r²SCAN predicts that Pt6Cu3H (301) [Pmmn, No. 59] has a specific surface energy of 1.34 J/m2. r²SCAN predicts that the (10-2) surface of MgCdAs4 [Pc] has a specific surface energy of 0.53 J/m2. r2SCAN+rVV10 gives hcp Cd (10-13) a specific surface energy of 0.75 J/m2. Experiment gives Cd (phase not stated) a mean surface energy of 0.67 J/m² (573 K). r²SCAN predicts that HfW2N4 (011) [Pnnm, No. 58] has a specific surface energy of 2.60 J/m2.